First-principles data

Formula	Space group	System	Method	Remark	Result	lab value
4H-carborundum	-	C-site Mo (Mo_C), 2b site, CN = 4 (Si), d_avg = 1.88 Å	G0W0 from r2SCAN + r2SCAN relaxation energies	less sure for a partly filled d or f shell; an unsure finite-size correction; the host's gap may be too narrow; not converged with the cell's size; not checked against measurements	charge-state transition level (+3/+2) referenced to the VBM 0.54 eV	-
monoclinic hafnium(IV) oxide	P21/c	Si–N defect pair (Si_Hf–N_i), most stable configuration of each charge state	DD-r2SCAN	not checked against measurements	charge-state transition level (+1/−1) referenced to the VBM 3.07 eV; shift per unit pressure of the (+1/-1) defect level measured from the valence band edge, ET − EV 16 meV/GPa; pressure derivative of the (+1/-1) level depth below the conduction-band minimum -8 meV/GPa	-
β-trisilicon tetranitride	-	Si-site Ag (Ag_Si), spin magnetic moments of 4 and 3 μB in charge states +1 and 0, respectively	HISS	the spin is unsure; this method missed its lab check	charge-state transition level (+1/0) referenced to the VBM 0.68 eV; charge-state transition level (+1/0) under the CBM 5.94 eV	-
Y_S in free-standing monolayer 2H-MoS2	-	-	r2SCAN+rVV10 + spin-orbit coupling	such values missed their lab check	charge-state transition level (+1/0) referenced to the VBM 0.40 eV; charge-state transition level (+1/0) under the CBM 1.33 eV; ε(+1/0) vs. vacuum -5.73 eV; charge-state transition level (0/−1) referenced to the VBM 1.46 eV; charge-state transition level (0/−1) under the CBM 0.27 eV; ε(0/-1) vs. vacuum -4.67 eV	-
elemental silicon-I	-	substitutional In (In_Si)	HSE06	may be too deep; not checked against measurements	charge-state transition level (0/−1) referenced to the VBM 0.33 eV; charge-state transition level (0/−1) under the CBM 0.81 eV	Si (Fd-3m): defect level above the valence band 0.155 eV (for In, acceptor), defect level above the valence band 0.16 eV (for In, deep acceptor)
alpha-aluminum(III) oxide	-	Al-site Na (Na_Al)	HSE06	the host's gap may be too narrow	charge-state transition level (0/−1) referenced to the VBM 0.68 eV; charge-state transition level (0/−1) under the CBM 7.43 eV; charge-state transition level (−1/−2) referenced to the VBM 1.57 eV; charge-state transition level (−1/−2) under the CBM 6.54 eV	-
substitutional nitrogen on the selenium sublattice of a suspended 2H-WSe2 monolayer at 2% compressive biaxial strain	-	-	r2SCAN+rVV10	such values missed their lab check	charge-state transition level (+1/0) referenced to the VBM -0.37 eV; charge-state transition level (+1/0) under the CBM 2.14 eV; ε(+1/0) vs. vacuum -5.63 eV; charge-state transition level (0/−1) referenced to the VBM 0.63 eV; charge-state transition level (0/−1) under the CBM 1.14 eV; ε(0/-1) vs. vacuum -4.64 eV	-
ordered Hf0.5Zr0.5O2	Pc	Hf-site Mn (Mn_Hf), ordered phase of the alloy, minimum-energy defect configuration at each q	DD-r2SCAN	not checked against measurements	charge-state transition level (0/−1) referenced to the VBM 2.09 eV; shift per unit pressure of the (0/-1) defect level measured from the valence band edge, ET − EV 9 meV/GPa; pressure derivative of the (0/-1) level depth below the conduction-band minimum 4 meV/GPa	-
monoclinic zirconium(IV) oxide	P21/c	Zr-site K (K_Zr)	HSE06	the carriers may be the host's own; a charge may not be stable; the host's gap may be too narrow	charge-state transition level (+1/0) referenced to the VBM 0.65 eV; charge-state transition level (+1/0) under the CBM 4.62 eV	-
2H-molybdenum(IV) selenide	-	interstitial Al (Al_i)	r2SCAN+rVV10 with HSE06 band edges	a lower state may be missing	charge-state transition level (+2/+1) referenced to the VBM 0.40 eV; charge-state transition level (+2/+1) under the CBM 0.99 eV	-
Se at the Ge site of monolayer GeSe in its puckered, phosphorene-type phase (free-standing)	-	-	HSE06	the same atoms are lower as another defect; such values missed their lab check	charge-state transition level (+1/0) referenced to the VBM -0.09 eV; charge-state transition level (+1/0) under the CBM 1.99 eV; ε(+1/0) vs. vacuum -5.20 eV; charge-state transition level (0/−1) referenced to the VBM 0.98 eV; charge-state transition level (0/−1) under the CBM 0.93 eV; ε(0/-1) vs. vacuum -4.13 eV	-
tetragonal barium metatitanate	-	interstitial Si (Si_i)	r2SCAN with HSE06 band edges + a hydrogenic model with r2SCAN's band mass	the perfect host is probably unstable at 0 K; a lower state may be missing; the host's gap is unsure	charge-state transition level (+4/+3) referenced to the VBM 3.29 eV; charge-state transition level (+4/+3) under the CBM 0.02 eV; charge-state transition level (+3/+2) referenced to the VBM 3.30 eV; charge-state transition level (+3/+2) under the CBM 0.01 eV; charge-state transition level (+2/+1) referenced to the VBM 3.30 eV; charge-state transition level (+2/+1) under the CBM 0.00 eV	-